We ran r²SCAN+rVV10 with HSE06 band edges on the cubic Si (100)/cubic Ag3PO4 (100) heterointerface and found that its valence band discontinuity ΔEv (positive if higher in Si) is 1.29 eV and its conduction band discontinuity ΔEc (positive if higher in Si) is 0.639 eV.
We ran HSE06 with spin–orbit coupling on the GaAs–Al0.9375Ga0.0625As0.9375P0.0625 heterointerface, (110) orientation, at the in-plane lattice constant of GaAs and found that its conduction band discontinuity ΔEc (positive if higher in Al0.9375Ga0.0625As0.9375P0.0625) is 0.101 eV, its valence band discontinuity ΔEv (positive if higher in GaAs) is 0.575 eV, its calculated energy gap of GaAs is 1.30 eV and its calculated energy gap of Al0.9375Ga0.0625As0.9375P0.0625 is 1.98 eV.